First-principles data

According to r²SCAN+rVV10 on r²SCAN geometries, brittle cleavage along a (10-10) sheet of Si solutes occupying N lattice sites in aluminum nitride (AlN) (P6₃mc) (hexagonal wurtzite, silicon sheet concentration 1.62 atoms per nm² or 1 for every 4 primitive 2D cells, uncharged cell, split between atomic planes spaced 1.79 Å, each surface exposing both Al and N) (remark: not checked against measurements) has a change in the work of rigid separation from the pure host value, per silicon atom of -3.25 eV, a maximum traction under rigid separation (estimated at the r2SCAN peak-traction opening) of 40.6 GPa and a relative change in cohesive strength vs. the pure crystal (estimated at the r2SCAN peak-stress separation) of -10.5 %.